DFT results

At the DFT-r2SCAN level, anti-CdCl2-type Cs₂O [R3̄m, #166] (at 1.5 GPa) shows a calculated energy gap of 1.83 eV. In the lab, Cs2O (R-3m) at ambient pressure shows a band gap of 2.0 eV (approximate). At the DFT-PBEsol level, BaCdBiF [P4/nmm, #129] shows a calculated energy gap of 0.16 eV. According to DFT-HSE06, ordered CdSe₀.₄Te₀.₆ [I4̄m2, #119] (at 2 GPa) has a calculated energy gap of 1.39 eV. In experiments on CdSe0.4Te0.6 (alloy) at ambient pressure, the band gap is 1.32 eV (minimum of gap versus composition). According to DFT-HSE06, SnSi2O6 [C2] (-3% uniaxial strain along [100]) has a calculated energy gap of 5.25 eV.